[DFT (r2SCAN)] AlSc3N4 (P-6m2): calculated band gap = 1.40 eV
[GW (G₀W₀@PBE)] β-carborundum, +1.5% uniaxial strain along [110]: calculated band gap = 2.09 eV [experiment: unstrained SiC (β (cubic, 3C), F-43m): band gap 2.3 eV]